Simulation summary

[GGA-PBEsol] LiNiZn₂ (Fm3̄m): heat of formation = -0.2 eV/atom
[PET-OMAD-S+D3(BJ) (machine-learned potential)] InAl3As2N2 (C2): heat of formation = -0.6 eV/atom
[SevenNet-0 (machine-learned potential)] LiBGeO₄ (I4̄): heat of formation = -2.1 eV/atom
[r²SCAN] ScGe2SbTe5 (P3m1) (remark: doubtful: it includes the strain energy of another functional's geometry): heat of formation = -0.4 eV/atom
[DFT-LDA] HfWN₂ (P6̄m2) (remark: doubtful: it includes the strain energy of another functional's geometry): heat of formation = -1.1 eV/atom
[PET-MAD-S 1.6 (machine-learned potential)] ordered Sn₀.₂₅Si₀.₂₅Ge₀.₅ (P3m1): heat of formation = 0.1 eV/atom
[GGA-PBEsol] Mn₃NiP (P4/mmm) (remark: not the ground state): heat of formation = 0.4 eV/atom
[r²SCAN] LuSi₂NbO₈ (I4̄m2) (remark: doubtful: it includes the strain energy of another functional's geometry): heat of formation = -3.2 eV/atom
[PET-OMat-S (machine-learned potential)] NbHg₆ (Fm3̄m): heat of formation = 0.2 eV/atom
[GGA-PBE] TiCo₆Si₂Ge₄ (P6̄m2) (remark: doubtful: it includes the strain energy of another functional's geometry): heat of formation = -0.3 eV/atom
[GGA-PBEsol] SnCdSi₂O₆ (C2/c): heat of formation = -2.2 eV/atom
[GGA-PBE] Fe₃SSe₂ (P6₃/mmc) (remark: doubtful): heat of formation = -0.1 eV/atom